[DFT (PBEsol)] Sn₂GeSiO₈ in #65, under uniaxial strain of +2.4% in the [001] direction, other dimensions fixed (remark: doubtful): total (electronic + ionic) dielectric constant = 14.6
[DFT (PBE)] ordered Ta₀.₅Nb₀.₅Al₃ in #65, under biaxial strain of -0.75% in the (010) plane: theoretical electronic band gap = 0.00 eV
[DFT (PBE)] Mn₃Zn₂In in #123: DOS within ~0.2 eV of EF = 0.714 states/eV per atom, spin polarization near EF = -47.11 %, largest atomic spin magnetic moment = 3.102 Bohr magnetons
[r2SCAN meta-GGA] WC-type vanadium nitride (remark: doubtful: it includes the strain energy of another functional's geometry): E_f = -1.36 eV per atom [experiment: VN (Fm-3m): formation enthalpy = -217.5 kJ/mol, or -1.127 eV/atom (298 K)]
[MACE-MPA-0 (machine-learned potential)] ReZn in #221, same cell size and shape as MnZn: elastic tensor component C11 = 198.8 GPa, elastic tensor component C12 = 269.2 GPa, elastic tensor component C44 = 128.6 GPa
[r2SCAN meta-GGA] Ga2AlSb3 in P3m1, -1% biaxial strain in the (10-10) plane: strain energy = 2.208 meV per atom, average in-plane stress (σxx + σyy)/2 (tensile > 0) = -1.234 GPa
[r2SCAN meta-GGA] CdZn₃S₃Se in #8, under biaxial strain of -0.8% in the (001) plane: strain energy = 0.875 meV per atom, average in-plane stress (σxx + σyy)/2 (tensile > 0) = -0.815 GPa
[PET-OMat-S+D3(BJ) (machine-learned potential)] BiSbNb2Cl16 in C2: V/N = 28.9 Å^3/atom